First-principles data

With HSE06 hybrid DFT, we obtain for Mn_Ni (next to 6 Ni and 6 Pt) in NiPt [Pmc2₁] (1 out of 12) an electronic DOS in a window of about ±0.4 eV centered on the Fermi energy of 0.323 states/eV per atom, a spin polarization P close to the Fermi level of -27.39 %, a total spin magnetic moment of the cell of 20.56 μB and a maximum local spin moment of 4.152 μB.
With HSE06 hybrid DFT, we obtain for Sr₄ZnCdGe₄O₂S₁₂ [P4̄] a crystallographic density D_x of 3.587 g/cm³, a nearest-neighbor distance averaged over all atoms of 2.236 angstrom, a unit cell dimension a of 9.575 angstrom, a c lattice constant of 6.239 angstrom, an average nearest-neighbor distance around Zn (CN = 4) of 2.342 angstrom and an average nearest-neighbor distance around Cd (CN = 4) of 2.505 angstrom.
Calculations on vanadium at the Ni position in L10 NiFe (V doping level: 25%) with r2SCAN meta-GGA (remark: doubtful) yield an electronic DOS in a window of about ±0.4 eV centered on the Fermi energy of 0.720 states/eV per atom, a spin polarization P close to the Fermi level of -61.71 %, a total spin magnetic moment of the cell of 10.26 μB and a maximum local spin moment of 2.769 μB.
Calculations on Ba₂CuP₂O₈ [C2/m] with r2SCAN meta-GGA (remark: not the ground state) yield a maximum local spin moment of 0.700 μB.
With GW (G0W0@r²SCAN), we obtain for the (112̄0) surface plane of Li₂TiN₂ [P3̄m1] (7.6 Å thick) a calculated smallest direct gap of 2.629 eV.
With HSE06 hybrid DFT, we obtain for Ge_C (next to 2 Mo, 1 Ti and 3 Zr) in Zr₂TiMoC₄ [P1̄] (1 out of 16) a substitution energy of 2.30 eV.
Calculations on the (112̄0) surface plane of InAuCuBi [P3m1] (4.3 Å thick) with DFT (PBEsol) yield a calculated energy band gap of 0.00 eV.
With r2SCAN meta-GGA, we obtain for ZrGe4SiN8 [R3m] a unit cell dimension a of 5.911 angstrom and a c lattice constant of 14.41 angstrom.